Computed values

GaN (000-1) with a TaPd2 overlayer by DFT (r2SCAN) → interface energy 1.64 J/m2
Td-MoTe2/PtSe2 monolayer contact by r2SCAN+rVV10 with HSE06 band edges (remark: this method failed a lab check: a barrier's change between two contacts, against spectra) → electron injection barrier 0.809 eV, hole injection barrier 0.932 eV
4H-SiC (000-1) with a PdCoO2 overlayer by r2SCAN with HSE06 band edges (remark: this method failed its lab check) → electron injection barrier 2.86 eV, hole injection barrier 0.27 eV
TiAl (110)/AlInAs2 (100) [zincblende (110)] junction by r2SCAN+rVV10 (remark: this method failed a lab check: work of separation) → separation work 1.66 J/m2
MgAl2Se4 (0001) covered by Mo5Si3 (110) by r2SCAN+rVV10 with HSE06 band edges (remark: this method failed a lab check: a barrier's change between two metals on one substrate) → electron injection barrier 0.26 eV, hole injection barrier 1.70 eV
Se (10-10) on an InP (111)B substrate by r2SCAN+rVV10 with HSE06 band edges → ΔE_v (Se relative to InP) -0.27 eV, ΔE_c (Se relative to InP) -0.08 eV
Ti (10-10)/NbO2 (100) junction by r2SCAN+rVV10 → shortest nearest-neighbour distance across the interface 1.96 angstrom, interface dipole potential 0.06 eV
Cu3Au (111) on top of YF3 (010) by r2SCAN+rVV10 with HSE06 band edges → electron injection barrier 4.36 eV
CuScO2 (11-20) on a Ga2AsP (100) [zincblende (110)] substrate by r2SCAN+rVV10 with HSE06 band edges → ΔE_v (CuScO2 relative to Ga2AsP) -1.17 eV, ΔE_c (CuScO2 relative to Ga2AsP) 0.72 eV
Ru (0001) on top of tungsten carbide-structured TaN (10−10) by r2SCAN+rVV10 → ideal work of separation (W_sep) 2.80 J/m2, min(W_sep, 2γ_metal) 2.80 J/m2, angle of contact 98 °, interfacial separation 1.97 angstrom
GaN/amorphous Ho0.6Hf0.4O1.7 interface by DFT (r2SCAN) (remark: a learned potential made the glass) → density of the dielectric 8.724 g cm⁻³, high-frequency dielectric constant of the insulator 3.883
TiTc (100)/TaMoN (001) junction by r2SCAN+rVV10 → separation work 4.53 J/m2, shortest nearest-neighbour distance across the interface 2.08 angstrom, contact potential V_c 1.37 eV